{"compound": "Mg-doped AlSb (F-43m, 2.7×10²⁰ cm⁻³, 1.56% of Al sites substituted)", "system": "non-SOC calculation, ordered array of charge-neutral dopants, undoped r2SCAN+rVV10 cell parameters", "method": "r2SCAN", "remark": "not checked against measurements", "band velocity relative to the undoped band's (corrected for the array's band folding, at the Fermi surface)": 0.95, "spectral weight kept by the unfolded band (at the Fermi surface) [%]": 92, "share of the band on Mg (at the Fermi surface) [%]": 0.4, "share of the band on the replaced atom before doping (at the Fermi surface) [%]": 0.2}
{"compound": "gaseous WO2(OEt)2", "system": "name: diethoxodioxotungsten", "method": "G0W0@ωB97X-D3(BJ)//ωB97X-D3(BJ)", "remark": "not checked against measurements", "binding energy of occupied level 1 (counted from the highest, with levels of like energy grouped) [eV]": 10.7, "binding energy of occupied level 2 (counted from the highest, with levels of like energy grouped) [eV]": 11.0, "binding energy of occupied level 3 (counted from the highest, with levels of like energy grouped) [eV]": 11.3, "binding energy of occupied level 4 (counted from the highest, with levels of like energy grouped) [eV]": 11.7, "binding energy of occupied level 5 (counted from the highest, with levels of like energy grouped) [eV]": 12.0, "binding energy of occupied level 6 (counted from the highest, with levels of like energy grouped) [eV]": 12.9}
{"compound": "reaction Rh(Me-amd)(CO)2* + O* → Rh(CO)2* + CH3NC(CH3)(O)NCH3* on Rh(111) precovered with 10.2 O per nm²", "system": "1.57 nm² cell, Me-amd: N,N'-dimethylacetamidinate", "method": "RPBE//rev-vdW-DF2", "remark": "the barrier may be too high, as the path starts above the reactants' lowest state; DFT didn't follow the whole path", "activation barrier from the separately adsorbed reactants [eV]": 4.50}
{"compound": "(0001) face of beta-Si3N4 carrying 6.0 NH2 sites and 6.0 NH sites per nm²", "system": "band of the C-C stretch of CH bonded to two C and Hf (mixed with the bend of CH bonded to two C and Hf; C-C stretch of CH3 bonded to C; the highest in wavenumber of 3 such; one mode per cell) at the reacting site after the step N-H* + Hf(MeCp)2Me(OMe) → N-Hf(MeCp)2(OMe)* + CH4, simulation cell of 1.5 nm²", "method": "r²SCAN+rVV10", "remark": "not checked against measurements; the product may have lower forms", "infrared intensity (per cell, field normal to the surface) [km/mol]": 0.5}
{"compound": "Br-loss step ScBr3* → ScBr2* + Br* on the ScSi(010) slab (Sc/Si-terminated, bulk cell edges c < a < b)", "method": "harmonic transition-state theory on RPBE//rev-vdW-DF2", "log10 of the forward rate constant in s⁻¹ (200 °C)": 6.4, "log10 of the forward rate constant in s⁻¹ (300 °C)": 7.5, "log10 of the forward rate constant in s⁻¹ (400 °C)": 8.3, "log10 of the backward rate constant in s⁻¹ (300 °C, per site at unit coverages)": 10.0, "log10 of the reaction probability per collision from the gas (300 °C)": 0.0}
{"compound": "[Sr(C2H4NO2)(OH)(H2O)6] in water", "system": "distorted dodecahedral, singlet, ligand bound by 1 carboxyl O; ligand, in any protonation state: glycinate", "method": "ωB97M-V/SMD//B3LYP-D4 with no outer waters", "intrinsic atomic orbital charge on Sr [e]": 1.79, "intrinsic atomic orbital charge on the glycinate ligand [e]": -0.73, "mean intrinsic atomic orbital charge per water ligand [e]": -0.06, "intrinsic atomic orbital charge on the hydroxide ligand [e]": -0.72, "intrinsic atomic orbital charge on the most positive H [e]": 0.424}
{"compound": "fluorinated (-111) surface of monoclinic HfO2 with 18.3 fluorine atoms per square nanometer", "system": "one impact of a neutral 50 eV Xe atom, 0° incidence (along the normal), aimed 0.1 Å from the top Hf atom, passing an F 1.8 Å above the top at 0.54 Å and an Hf at the top at 0.10 Å, slab temperature 0 K, depths from the uppermost host atom, positive into the slab", "method": "r²SCAN molecular dynamics", "remark": "one trajectory, not a mean", "kinetic energy of the projectile (at 55.2 fs) [eV]": 6.12, "kinetic energy of the projectile (at 63.6 fs) [eV]": 0.81, "kinetic energy of the projectile (at 147.6 fs) [eV]": 1.25, "kinetic energy of the projectile (at 189.5 fs) [eV]": 1.63, "kinetic energy of the projectile (at 229.2 fs) [eV]": 1.78, "kinetic energy of the projectile (at 305.4 fs) [eV]": 1.81}
{"compound": "β-Ga2O3", "space_group": "C2/m", "system": "Cl–Ca defect pair (Cl_O–Ca_Ga), charge +1, spin 1/2, on the O site with 3 Ga at a mean 1.91 Å and the Ga site with 6 O at a mean 2.00 Å, about C1 symmetry, nucleus: Cl with 2 Ga at 2.24 to 2.41 Å and 1 Ca at 2.55 Å, part of the defect, 3.39 Å from the atom with the most spin", "method": "PBEsol on HSE06 geometries", "remark": "the isotropic part lacks core polarization; in a test radical the isotropic part was over 25% off the all-electron value", "isotropic ³⁵Cl hyperfine coupling a [MHz]": 0.08, "axial ³⁵Cl hyperfine coupling b (A∥ = a + 2b) [MHz]": -0.34}
{"compound": "α-cristobalite SiO2(101) with 4.9 single silanols per nm²", "system": "reaction Y-O-H* + GaMe3 → Y-O-GaMe2* + CH4 (next cycle's ligand exchange; following O-H* + YCp3 → O-Y(C5H5)2* + CpH and then O-Y(C5H5)2* + H2O → O-Y(C5H5)(OH)* + CpH and then O-Y(C5H5)(OH)* + H2O → O-Y(OH)2* + CpH; the grafted Y is bonded to three O and one OH of the surface), 1.63 nm² cell", "method": "rev-vdW-DF2//r²SCAN+rVV10", "remark": "not checked against measurements; a surface group had already gained or lost an atom, unlike in the equation; the starting fragment isn't quite the equation's", "adsorption energy before reaction (negative if bound) [eV]": -1.21, "reaction energy (from the separated reactants to the separated products) [eV]": -1.39, "reaction energy (from the separated reactants to the adsorbed products, before desorption) [eV]": -1.46, "desorption energy of the gaseous product [eV]": 0.07}
{"compound": "fluorinated bixbyite In2O3(111), F areal density 10.1 × 10¹⁴ cm⁻²", "system": "etch step HCl(g) → Cl (on 1 In) + H (on 1 O) (HCl splitting its H-Cl bond, starting over In and O), cell area 1.78 nm²", "method": "HSE06-D3(BJ)//r²SCAN+rVV10", "remark": "not checked against measurements; the surface has many forms, and lower ones may exist", "adsorption energy before reaction (negative if bound) [eV]": -0.32, "reaction energy (from the separated reactants to the product) [eV]": -0.89}
{"compound": "ZrSi2", "space_group": "Cmcm", "system": "Zn diffusion via vacancies, substitutional on the Si site, bound to V_Si, lattice parameters c < a < b, chemical-potential bounds set by elemental phases or spontaneous vacancies, no competing compounds", "method": "r2SCAN", "remark": "this method missed its lab check; diffusion in real samples may be far faster", "activation energy of diffusion with equilibrium vacancies (Zr-rich) [eV]": 1.48, "activation energy of diffusion with equilibrium vacancies (Si-rich) [eV]": 2.27}
{"compound": "1.9 Br/nm² adsorbed on the initially bare 4H-SiC (11-20) surface", "system": "cell area 1.07 nm²", "method": "r²SCAN+rVV10", "mean Bader charge before the modification (surface C bonded to 1 Br of the added atoms) [e]": -2.78, "mean Bader charge after the modification (surface C bonded to 1 Br of the added atoms) [e]": -2.03, "mean length of the intact back bonds to Si before the modification (surface C bonded to 1 Br of the added atoms) [Å]": 1.799, "mean length of the intact back bonds to Si after the modification (surface C bonded to 1 Br of the added atoms) [Å]": 1.892}
{"compound": "Y2O3(111) (bixbyite, fluorinated, bridging F at 3.1 nm⁻²)", "system": "surface O atom (bonded to 3 Y, and to Si of the adsorbate; 0.2 Å below the adsorbate-free surface's top heavy atom) beside reacted SiMe3Cl (split into C3H9Si (on O) and Cl (on Y)), 0.52 nm⁻² coverage", "method": "r²SCAN on r²SCAN+rVV10 geometries", "remark": "other products may be lower", "Bader charge of O (ground state) [e]": -1.60, "Bader charge of O (with the core hole, counting its charge) [e]": -0.93}
{"compound": "aqueous-phase scission of the silicon–oxygen bond in SiF3-OSiH3 (a molecular model for SiO2) by H3PO4", "system": "microsolvated with 1 extra H2O, 1 mol·L⁻¹ etchant, associative (via adduct)", "method": "ωB97M-V/SMD//B3LYP-D4", "remark": "this method missed its lab check", "gas-phase electronic part of the Gibbs energy barrier at 25 °C [kJ/mol]": -6.8, "continuum solvation part of the Gibbs energy barrier at 25 °C [kJ/mol]": -4.9, "zero-point part of the Gibbs energy barrier at 25 °C [kJ/mol]": 7.8, "thermal enthalpy part of the Gibbs energy barrier at 25 °C [kJ/mol]": -4.1, "entropic (-TΔS) part of the Gibbs energy barrier at 25 °C [kJ/mol]": 62.5}
{"compound": "alpha-Al2O3", "system": "Cu–Mg defect pair (Cu_i–Mg_Al), charge +1, spin 1/2, about C1 symmetry, nucleus: Cu with 6 O at 1.94 to 2.09 Å, 1 Mg at 2.20 Å and 1 Al at 2.26 Å, part of the defect and with the most spin", "method": "PBEsol on HSE06 geometries", "remark": "not checked against measurements", "quadrupole coupling eQVzz/h of ⁶³Cu [MHz]": 98.5}
{"compound": "BN", "space_group": "F-43m", "system": "Fe on B's site, net spin 0 μB at charge +1 and 1 μB at charge 0, in a metastable form at charge 0", "method": "HISS", "remark": "a lower electronic state was found; such values missed their lab check", "emission width at 0 K (electron capture at charge +1) [eV]": 0.56, "emission width at 0 K (hole capture at charge 0) [eV]": 0.57}
{"compound": "reaction Al(CH3)3* → Al(CH3)2* + CH3* on the Al/Co termination of CoAl(110) precovered by CO at 6.6 per nm²", "system": "A = 0.91 nm²", "method": "RPBE//rev-vdW-DF2", "remark": "this method puts whole depositions too far uphill; an adsorbed state may be short-lived", "reaction energy (each species adsorbed separately) [eV]": -0.72}
{"compound": "gas-phase ligand exchange between RuCl4 and Zn(C2H5)2 to form Ru(C2H5)Cl3 and Zn(C2H5)Cl", "method": "r²SCAN-D4//ωB97X-D3(BJ)", "remark": "not checked against measurements; a ground state's spin is unsure", "reaction enthalpy at 298 K [kJ/mol]": -140.8}
{"compound": "non-crystalline GeO2", "system": "reaction Ge-O + HBr → Ge-Br + H-O of one molecule with one Ge-O bond, typical-bond average, N = 3", "method": "r²SCAN on r²SCAN+rVV10 geometries", "remark": "the same calculation in r2SCAN+rVV10 missed its lab check on reaction energies; a learned potential made the glass; at some sites the attacked bond doesn't fully break", "reaction energy (from the free gas and the empty glass, negative if favourable) [eV]": 0.63}
{"compound": "amorphous In-Ga-Zn oxide (In:Ga:Zn = 1:1:4)", "system": "O atom (bonded to 2 In and 2 Zn; 2.29 Å from the defect) at an O vacancy with one H 3.6 Å away (charge -1; as H on metal; the missing O was bonded to 2 In and 2 Zn; the metals nearest to the vacant site are In at 1.8 Å, In at 2.1 Å, Zn at 2.3 Å, Zn at 2.4 Å and In at 3.5 Å)", "method": "r2SCAN", "remark": "such values missed their lab check; a learned potential made the glass; it may ionize in a larger cell; metals trap two of the electrons, and in HSE06 such forms are almost never as stable as charge +1", "quadrupole coupling C_Q of ¹⁷O [MHz]": 1.72, "field-gradient asymmetry η": 0.83}
{"compound": "amorphous HfO2 between TiN(111) electrodes with 5.2 more O per nm²", "system": "Hf atom (bonded to 6 O at 2.08 to 2.22 Å; 2.9 Å into the amorphous HfO2 from the electrode's outer plane) in a stack", "method": "PBEsol ΔSCF on r²SCAN geometries", "remark": "atoms' shifts narrowly missed their lab check; one small model of the interface; the stack has a lower, rebuilt form; a final state screened by an electron from the metal, up to 1 eV under the poorly screened one; the oxide's binding energies are probably too high", "difference of the Hf 4f binding energy from that of gaseous HfF4 (the solid's counted from the Fermi level, and the gas's from the vacuum level) [eV]": -8.23}
{"compound": "atomic H adsorbed on Ir(211) precovered with 1.6 acac per nm²", "system": "1.82 nm² cell, acac: acetylacetonate", "method": "r²SCAN+rVV10//rev-vdW-DF2", "remark": "the same calculation in rev-vdW-DF2 missed its lab check on clean surfaces; the layer has a lower arrangement that the search missed; the search may have missed a lower arrangement of the layer; the clean surface's cell may differ in width", "change in adsorption energy from the clean surface (positive if weaker) [eV]": 0.03}
{"compound": "one Sr atom on substrate-free monolayer 1H-MoSe2 with a Mo-centred vacancy complex that includes all six Se neighbours, three from each face", "method": "HSE06+rVV10 on r²SCAN+rVV10 geometries", "remark": "the same calculation in r2SCAN+rVV10 missed its lab check; the empty opening is metastable", "binding energy (at its deepest site, against the free atom, positive if bound) [eV]": 5.31, "energy relative to the free atom (at the transition state for passing through) [eV]": -4.99, "energy relative to an adatom on the pristine sheet (at its deepest site) [eV]": -4.00, "energy relative to an adatom on the pristine sheet (at the transition state for passing through) [eV]": -3.69}
{"compound": "amorphous indium gallium zinc oxide with an atomic ratio of In:Ga:Zn = 3:2:1", "system": "O atom (bonded to 1 In, 1 Ga and 2 Zn; 3.35 Å from the defect) at interstitial H (charge -1; as H on metal; nearest metals Zn at 1.7 Å, In at 2.0 Å, Ga at 3.0 Å, In at 3.3 Å and Zn at 3.4 Å)", "method": "HSE06 on r²SCAN geometries", "remark": "such values missed their lab check; a learned potential made the glass; usually not the lowest form at this charge; includes a lasting rearrangement of the glass", "quadrupole coupling C_Q of ¹⁷O [MHz]": -1.93}